DFT results

r2SCAN+rVV10 predicts that TlBO₃ (R3̄c) has a D_calc of 7.66 g/cc, an energy above the lowest-energy combination of other phases of -42 meV/atom and an atomisation energy per atom of 5.20 eV per atom.
r²SCAN predicts that Pa₃Ge (Pm3̄m) has a D_calc of 14.19 g/cc, an atomisation energy per atom of 6.07 eV per atom and a DOS at the Fermi level of 1.87 per eV per atom.
r²SCAN gives LiFeIr₃Al (Amm2) a D_calc of 14.26 g/cc, an energy above the lowest-energy combination of other phases of 70 meV/atom, an atomisation energy per atom of 5.66 eV per atom and a DOS at the Fermi level of 0.30 per eV per atom.
r²SCAN predicts that ZrIr (Pm3̄m) has a D_calc of 13.18 g/cc, an energy above the lowest-energy combination of other phases of 129 meV/atom, an atomisation energy per atom of 7.25 eV per atom and a DOS at the Fermi level of 0.86 per eV per atom.